DFT results

At the r2SCAN meta-GGA level, ReGa₂Al (space group #136) shows a Fermi velocity (RMS average) of 2.09 10⁵ m/s.
At the r2SCAN meta-GGA level, PbY₂O₄ (space group #227) shows a net magnetization of 0.00 Bohr magnetons per atom.
According to r²SCAN+rVV10, MgAgAs-type PrNiBi has a wavenumber of the softest optical phonon of 130 cm-1, a lowest polar transverse optical phonon frequency ωTO of 130 cm-1 and a width of the negative-permittivity region between 30 and 330 cm⁻¹ of 10 cm-1.
According to r2SCAN meta-GGA, HfBe₂ (space group #194) has a decomposition energy (negative if stable) of -2 meV per atom and a N(EF) of 0.22 per eV per atom.
At the DFT (PBEsol) level, SrLaO2 (space group P4/nmm) shows a minimum eigenvalue of the electron-phonon resistivity tensor ρe-ph at 300 K of 21.83 μΩ-cm, a ratio of the largest to the smallest principal resistivity of 17.04 and a resistivity of a square wire of width 8 nm at 300 K of 38.6 μΩ-cm.
At the r2SCAN meta-GGA level, BaHg3Pb3 (space group R3m) shows a mass density of 10.30 g/cc, a decomposition energy (negative if stable) of 50 meV per atom, a cohesive energy of the solid of 1.97 eV per atom and a N(EF) of 0.35 per eV per atom.
According to HSE06 with spin-orbit coupling where it matters, averaged at 300 K, ordered W₀.₅Mo₀.₅Se₂ (space group #187) has a direction-averaged hole mass from HSE06 of 0.73 mₑ.
According to r²SCAN+rVV10, NaGeBrF₂ (space group #11) has a calculated band-gap energy of 3.44 eV.
At the HSE06 hybrid DFT level, strontium hydride chloride (space group #129) shows a calculated minimum direct band gap of 5.05 eV.
At the r2SCAN meta-GGA level, lithium aluminum disulfide (space group #156) shows a ΔHf of -1.37 eV per atom.
When PbSnF4 (fluorite, Fm-3m) is measured, the band gap is 3.5 eV (quenched to room temperature). At the r²SCAN+rVV10 level, α-lead tin tetrafluoride shows a calculated minimum direct band gap of 3.79 eV.
According to r2SCAN meta-GGA, Ta2Ni3S8 (space group Pbam) has a calculated Kane energy parameter of the lowest vertical band-to-band transition of 0.85 eV.
According to r²SCAN+D4, BiSBr (space group Pnma) (window: 150 450) has a position of the strongest Raman peak between 150 and 450 cm⁻¹ of 266 cm-1, a Raman scattering efficiency of the strongest peak in the 150–450 cm⁻¹ range of 3304.7 10⁻⁹ per cm and steradian, a total Raman efficiency S_tot in the 150–450 cm⁻¹ window without LO lines of 5021.5 10⁻⁹ per cm and steradian, an integrated intensity of the dominant Raman line in the 150 to 450 cm⁻¹ window normalised to the sum over all lines above 50 cm⁻¹ (LO lines excluded) of 32 % and a highest Γ-point phonon frequency without LO–TO splitting of 288 cm-1.
At the r2SCAN meta-GGA level, La₂(CN₂)NCl (space group #65) shows a mass density of 4.77 g/cc, a decomposition energy (negative if stable) of -96 meV per atom and a cohesive energy of the solid of 6.05 eV per atom.
At the r2SCAN meta-GGA level, NiAs-type titanium monoarsenide shows an intraband plasma energy at the r2SCAN level of 3.48 eV, a r2SCAN square-wire resistivity ρ (w = 8 nm, T = 300 K) of 27.5 μΩ-cm, an electrical resistivity due to phonon scattering at 77 K, calculated with Ziman's formula and the r2SCAN functional of 4.01 μΩ-cm, a r2SCAN phonon-limited TCR at 300 K of 0.38 % per K, a Drude relaxation time at 300 K (r2SCAN) of 12.2 fs and a ratio of the largest to the smallest principal resistivity of 2.32.
At the HSE06 hybrid DFT level, NbOF3 (space group Cm) shows a calculated minimum direct band gap of 5.68 eV.
At the r²SCAN+rVV10 level, Cs₂InCl₄ (space group #12) shows a pressure derivative of the average refractive index (dn/dP) of 87.01 10⁻³ per GPa, a max. AOFM for longitudinal acoustic waves of 691.4 10⁻¹⁵ s³/kg and a largest Brillouin scattering figure of merit n⁷p²/ρv of 6456 10⁻⁹ m² s/kg.
As measured, YNbO4 (C2/c) has a density of 5.57 g/cm³ (β-fergusonite, calculated from cell). According to r²SCAN+rVV10, fergusonite YNbO4 (space group C2/c) has a mass density of 5.58 g/cc, a decomposition energy (negative if stable) of -118 meV per atom and a cohesive energy of the solid of 7.27 eV per atom.
At the r²SCAN with independent particles and G0W0's gap, where absorption reaches 1 per μm level, Sr(PF6)Cl (space group P4/nmm) (gap: G0W0, wavelength: 157, thickness: 500) shows an E(α = 1 μm⁻¹) of 10.13 eV.
At the r2SCAN meta-GGA level, BaSn₂Bi (space group #123) shows a V/N of 31.9 Å3/atom.
At the r2SCAN meta-GGA level, TaO(PO4) (space group Pnma) shows a net magnetization of 0.00 Bohr magnetons per atom.
According to r²SCAN+rVV10, AgGaBr₄ (space group #88) has a net magnetization of 0.00 Bohr magnetons per atom.
At the DD-r²SCANH level, Si₃P₂ (space group #12) shows a difference between the lowest direct and fundamental band gaps (E_dir − Eg) in DD-r2SCANH of 0.00 eV.
At the DFT (PBE) level, La2MgIr3 (space group R-3m) shows a net magnetization of 0.00 Bohr magnetons per atom.